Simulation summary

Task: estimate the harmonic transition-state theory on optB88-vdW//rev-vdW-DF2 result for the splitting of adsorbed H2 into 2 adsorbed hydrogen atoms on the rhodium (111) surface carrying 4.0 CHC species per square nanometer (1.01 nm² cell) (remark: the same calculation in rev-vdW-DF2 missed its lab check on clean surfaces' barriers; the surface itself rearranges; an adsorbed state may be short-lived).
Answer: log10 of the forward rate constant in s⁻¹ (200 °C) 13.0, log10 of the forward rate constant in s⁻¹ (300 °C) 13.1 and log10 of the forward rate constant in s⁻¹ (400 °C) 13.1

Task: estimate the harmonic transition-state theory on RPBE//rev-vdW-DF2 result for the bond scission of adsorbed CH3CHCH that gives CH3CCH* and H* on iridium (100).
Answer: log10 of the forward rate constant in s⁻¹ (200 °C) 12.7, log10 of the forward rate constant in s⁻¹ (300 °C) 12.7, log10 of the forward rate constant in s⁻¹ (400 °C) 12.8 and log10 of the backward rate constant in s⁻¹ (300 °C, per site at unit coverages) 3.9

Task: estimate the harmonic transition-state theory on optB88-vdW//rev-vdW-DF2 result for the reaction Hf(CH3O)(MeCp)(CH3)* → Hf(MeCp)(CH3)* + CH3O* on Hf/N-terminated HfN(100) (remark: the same calculation in rev-vdW-DF2 missed its lab check on barriers).
Answer: log10 of the forward rate constant in s⁻¹ (200 °C) 0.9, log10 of the forward rate constant in s⁻¹ (300 °C) 3.0, log10 of the forward rate constant in s⁻¹ (400 °C) 4.4 and log10 of the backward rate constant in s⁻¹ (300 °C, per site at unit coverages) 5.5

Q: What does harmonic transition-state theory on rev-vdW-DF2 give for the reaction Ru(cymene)(chd)* + O* → Ru(chd)* + cyclo[C(CH(CH3)2)CHCHC(CH3)(O)CHCH]* on Ru(10-15) precovered with 5.9 O per nm² (1.69 nm² cell, chd: 1,3-cyclohexadiene, cymene: p-cymene) (remark: this method missed its lab check on clean surfaces' barriers; the layer rearranges into a higher form than its reference, and a lower one may exist; an adsorbate's ring lies on the surface, and has nearly left its metal; an adsorbed state may be short-lived; it may split as it lands; the search may have missed a lower arrangement of the layer; an earlier saddle may be higher; may be too fast, as any rise to the separated fragments isn't counted)?
A: The log10 of the forward rate constant in s⁻¹ (200 °C, per site at unit coverages) is -9.4, the log10 of the forward rate constant in s⁻¹ (300 °C, per site at unit coverages) is -5.5 and the log10 of the forward rate constant in s⁻¹ (400 °C, per site at unit coverages) is -2.8.

Task: estimate the harmonic transition-state theory on RPBE//rev-vdW-DF2 result for NH3* decomposition to NH2* + H* over Mo(110) in the presence of coadsorbed ethylcyclopentadienyl (EtCp) at 2.3 nm⁻² (1.75 nm² cell) (remark: the reactant is unbound in this method, so this means little).
Answer: log10 of the forward rate constant in s⁻¹ (200 °C) 8.3, log10 of the forward rate constant in s⁻¹ (300 °C) 9.1 and log10 of the forward rate constant in s⁻¹ (400 °C) 9.7

Task: estimate the harmonic transition-state theory on optB88-vdW//rev-vdW-DF2 result for the dissociation of adsorbed Al(CH3CH(CH2)CH3)F2 into adsorbed AlF2 and adsorbed CH3CH(CH2)CH3 on Al/Ru-terminated RuAl(110) (remark: the same calculation in rev-vdW-DF2 missed its lab check on barriers).
Answer: log10 of the forward rate constant in s⁻¹ (200 °C) 11.0, log10 of the forward rate constant in s⁻¹ (300 °C) 11.3, log10 of the forward rate constant in s⁻¹ (400 °C) 11.5, log10 of the backward rate constant in s⁻¹ (300 °C, per site at unit coverages) 10.1 and log10 of the reaction probability per collision from the gas (300 °C) 0.0